crystal	symmetry	functional	result
Fe1 O6 Sb1 Ti1	P42nm, #102	r2SCAN+U shifted to the HSE06 gap	onset of direct absorption at 1 per μm 3.71 eV; computed onset above band gap 0.56 eV; onset of direct absorption at 10 per μm 4.10 eV; direct absorption at 589 nm 0.00 per μm; efficiency of an ideal solar cell 0.5 μm thick by direct absorption 0.6 %
C2 Ni1 O6 Rb2	R-3m, #166	r2SCAN+U	volume 13.0 Å³ per atom